{"compound": "MgCd2Se2S", "space_group": "P21", "method": "LDA", "conduction-band effective mass [m0]": 0.13}
{"compound": "orthorhombic CoNiGeSi", "space_group": "Pmc2₁, orthorhombic", "system": "(010) facet, 17.7 Å film", "method": "r2SCAN", "workfunction [eV]": 4.33}
{"compound": "FeB-type MnB", "space_group": "Pnma", "system": "(001) surface, 6.1 Å film", "method": "LDA", "workfunction [eV]": 5.09}
{"compound": "rhombohedral Sn₂GeSi", "space_group": "R3m, rhombohedral", "system": "In_Sn center (next to 1 Si and 3 Sn), 1 in 14", "method": "PW91", "electronic DOS in a window of about ±0.4 eV centered on the Fermi energy [states/eV per atom]": 0.224}